{"formula": "PrRh4Ga", "sg": "P6/mmm, hexagonal", "case": "partner: Cu(111)", "xc": "a learned potential, on a structure that it relaxed and DFT didn't", "ML force field W_adh for the interface with Cu(111) (MLFF-optimised structure, not re-optimised by DFT) [J/m2]": 3.59}
{"formula": "ordered Zr0.25Ti0.75Re", "sg": "Im-3m, cubic", "xc": "DFT-PBEsol", "cell volume per atom [Å³/atom]": 15}